Calculated properties

r2SCAN predicts that monoclinic AlAg2BS4 in Pc has a crystal density of 4.23 g/cm^3, an energy relative to competing phases of 33 meV per atom and a cohesive energy per atom of 4.03 eV/atom.

r2SCAN predicts that HfNb3Ga2C2 in P3m1 has a crystal density of 8.69 g/cm^3, an energy relative to competing phases of 10 meV per atom, a cohesive energy per atom of 6.49 eV/atom and a density of states at the Fermi level of 0.35 per eV per atom.

r²SCAN+rVV10 predicts that rhombohedral Tb5O4I3Cl4 in R-3 has a crystal density of 5.46 g/cm^3 and an energy relative to competing phases of 36 meV per atom.

r²SCAN+rVV10 predicts that LaRuOsGe2 in I-4m2 has a crystal density of 10.25 g/cm^3, an energy relative to competing phases of 9 meV per atom, a cohesive energy per atom of 6.13 eV/atom and a density of states at the Fermi level of 0.42 per eV per atom.

r2SCAN gives Tm4Ni2InGe4 in C2/m a crystal density of 9.55 g/cm^3, an energy relative to competing phases of -20 meV per atom and a density of states at the Fermi level of 0.28 per eV per atom.

PBE predicts that tetragonal Pd2YB2C in I4/mmm has a crystal density of 7.24 g/cm^3, an energy relative to competing phases of 69 meV per atom, a cohesive energy per atom of 5.83 eV/atom and a density of states at the Fermi level of 0.50 per eV per atom.

r2SCAN gives rhombohedral MgNaH3 in R-3c a crystal density of 1.52 g/cm^3 and a cohesive energy per atom of 2.26 eV/atom.

r²SCAN+rVV10 predicts that K2Pd3Bi3 in P-6m2 (no spin) has a crystal density of 7.20 g/cm^3, a cohesive energy per atom of 3.19 eV/atom and a density of states at the Fermi level of 0.427 per eV per atom.

PBEsol gives Sr2Hg2SeS3 in Pm a crystal density of 5.34 g/cm^3.

rev-vdW-DF2 predicts that rhombohedral HgBi2Te4 in R-3m has a crystal density of 8.16 g/cm^3, an energy relative to competing phases of 23 meV per atom and a density of states at the Fermi level of 0.04 per eV per atom.

r2SCAN gives half-Heusler RuNbSb in F-43m a crystal density of 8.96 g/cm^3, an energy relative to competing phases of -218 meV per atom and a cohesive energy per atom of 5.62 eV/atom.

rev-vdW-DF2 predicts that BaSrI2F2 in P4mm has a crystal density of 5.24 g/cm^3.

PBEsol predicts that cubic NiGeSe in F-43m has a crystal density of 7.03 g/cm^3 and a density of states at the Fermi level of 0.22 per eV per atom.

r2SCAN predicts that BaRuBH in P4/nmm has a crystal density of 5.64 g/cm^3, an energy relative to competing phases of 36 meV per atom, a cohesive energy per atom of 4.65 eV/atom and a density of states at the Fermi level of 0.28 per eV per atom.

r2SCAN gives monoclinic Ru3TcGe4 in P2_1 a crystal density of 10.01 g/cm^3, an energy relative to competing phases of 42 meV per atom, a cohesive energy per atom of 5.32 eV/atom and a density of states at the Fermi level of 0.43 per eV per atom.

r2SCAN predicts that rhombohedral MoB4 in R-3m has a crystal density of 5.60 g/cm^3, a cohesive energy per atom of 6.30 eV/atom and a density of states at the Fermi level of 0.158 per eV per atom. In the lab, MoB4 (P63/mmc) shows a density of 6.176 g/cm³.